DFT results

At the revTPSS level, Ta7B2C6 in P-3m1, no. 164 shows a magnetic moment per atom of 0.00 μ_B/atom. According to r²SCAN, MgAuGa2 in P-3m1 has a magnetic moment per atom of 0.00 μ_B/atom. According to r2SCAN+rVV10, CsCaSiTe3 in P-31m, no. 162 has a magnetic moment per atom of 0.00 μ_B/atom. According to r²SCAN, K3Bi7O9Se3 in P63, no. 173 has a magnetic moment per atom of 0.00 μ_B/atom. According to r2SCAN+rVV10, GeMoO5 in P4/n, no. 85 has a magnetic moment per atom of 0.00 μ_B/atom. According to HSE06, Fe(SO4)F in C2/c has a magnetic moment per atom of 0.00 μ_B/atom. At the r2SCAN+rVV10 level, CsHf2Ge2S2 in I4/mmm, no. 139 shows a magnetic moment per atom of 0.00 μ_B/atom. According to r²SCAN, Ta2Nb4SbS7 in Pm, no. 6 has a magnetic moment per atom of 0.00 μ_B/atom. At the r2SCAN+rVV10 level, Ge7N8 in Cm shows a magnetic moment per atom of 0.00 μ_B/atom. According to r²SCAN, Co3Ru in P63/mmc, no. 194 has a magnetic moment per atom of 1.63 μ_B/atom. At the r²SCAN level, YTaC2 in Pnma shows a magnetic moment per atom of 0.00 μ_B/atom. At the r²SCAN level, Co6GaB2 in Immm shows a magnetic moment per atom of 0.82 μ_B/atom. According to r²SCAN, Ta8Ni3Al13 in R-3m, no. 166 has a magnetic moment per atom of 0.00 μ_B/atom. At the r²SCAN level, Ga2Si2O7 in Fdd2, no. 43 shows a magnetic moment per atom of 0.00 μ_B/atom. At the r2SCAN+rVV10 level, In4W6N9 in P-6m2, no. 187 shows a magnetic moment per atom of 0.00 μ_B/atom. According to r²SCAN, Co3Ga4 in Cmmm has a magnetic moment per atom of 0.02 μ_B/atom. According to r²SCAN, Ca2Cu2Ga in Immm, no. 71 has a magnetic moment per atom of 0.00 μ_B/atom. According to r2SCAN+rVV10, BaHgPF in P4/nmm, no. 129 has a magnetic moment per atom of 0.00 μ_B/atom. According to r²SCAN, Cu2Ti3O7 in P21/c, no. 14 has a magnetic moment per atom of 0.00 μ_B/atom. At the r2SCAN+rVV10 level, AlW3Te6 in Imm2, no. 44 shows a magnetic moment per atom of 0.00 μ_B/atom. According to OFR2, L10-ordered MnGa has a magnetic moment per atom of 1.27 μ_B/atom. At the r²SCAN level, Pm31MgN31S in I4mm, no. 107 (remark: 4f moments left out) shows a magnetic moment per atom of 0.00 μ_B/atom. According to HSE06, Sc2MoO6 in P42/mnm, no. 136 has a magnetic moment per atom of 0.00 μ_B/atom. At the r²SCAN level, Ba8As3Te3 in R3, no. 146 (remark: the magnetic order is undecided) shows a magnetic moment per atom of 0.04 μ_B/atom.